Computed values

crystal & system & functional & remark & result \\
\hline
amorphous phase of In-Ga-Zn-O with 2:1:3 cation stoichiometry & O atom (bonded to 2 In and 2 Zn; 3.00 Å from the defect) at an O vacancy (charge +2; the missing O was bonded to 1 In, 1 Ga and 2 Zn; nearest metals Zn at 2.1 Å, Zn at 2.1 Å, In at 2.4 Å, Ga at 2.6 Å and In at 3.0 Å) & HSE06 on r²SCAN geometries & such values missed their lab check; a learned potential made the glass & quadrupole coupling C_Q of ¹⁷O 2.95 MHz \\
an isolated pair of neutral N and Ba atoms & lowest electronic state found & scalar-relativistic r²SCAN & - & highest occupied orbital energy (0.2 Å apart) -2.58 eV; highest occupied orbital energy (0.25 Å apart) -2.02 eV; highest occupied orbital energy (0.3 Å apart) -3.31 eV; highest occupied orbital energy (0.35 Å apart) -1.05 eV; highest occupied orbital energy (0.4 Å apart) -2.50 eV; highest occupied orbital energy (0.45 Å apart) -2.68 eV \\
bare Co(0001) & Cl atom (bonded to 3 Co of the surface) of reacted MoO2Cl2 (split into ClMoO2 (on Co) and Cl (on Co)), coverage 1.19 per nm² & r²SCAN+rVV10 & other products may be lower & shortest bond length Cl-Co (to the surface) 2.30 Å; longest bond length Cl-Co (to the surface) 2.37 Å; height above the adsorbate-free surface's top heavy atom 1.9 Å \\
monoclinic Ga$_2$O$_3$ & substitutional magnesium on the gallium site paired with the hydrogen interstitial, charge 0, at a 6-fold site of Ga, C1 symmetry, local vibrational mode: the 2nd highest of 2, a bend or wag of H across its bond to O & DFT (r2SCAN) & - & harmonic wavenumber 1141 cm-1; harmonic wavenumber (D in place of the defect's H) 836 cm-1; harmonic wavenumber (¹⁸O in place of ¹⁶O at an O 0.98 Å from the defect's H) 1139 cm-1 \\
AbA-BcB-CbC-stacked MoSe$_2$/WSe$_2$/MoSe$_2$ heterotrilayer (bottom layer first) & stacking written from the bottom layer up, anion sites capitalized, lattice mismatch fully accommodated by strain & optB86b-vdW & not checked against measurements & spacing between the facing atomic planes of layers 1 and 2 (from the bottom) 3.186 Å; spacing between the facing atomic planes of layers 2 and 3 (from the bottom) 3.179 Å \\
EtOH adsorbed on hydroxylated monoclinic ZrO2(-111), with 4.5 bridging OH per nm² & coverage 0.75 per nm², intact & r²SCAN+rVV10 & a bond of the surface opens & net Bader charge on the adsorbate 0.00 e; vacuum level shift on adsorption -0.21 eV \\
Si adatom on Ni/Si-terminated fluorite NiSi2(110) & bulk-terminated surface & RPBE & not checked against measurements; which defect holds an off-stoichiometry is unsure; this ideal face wouldn't be stable in equilibrium & effective formation energy (against the bulk, stoichiometric crystal at 300 °C) -0.12 eV \\
gas-phase dissociation Zn(nPr) → Zn + nPr & - & ωB97M-V//ωB97X-D3(BJ) & not checked against measurements & bond dissociation energy at 0 K 0.46 eV \\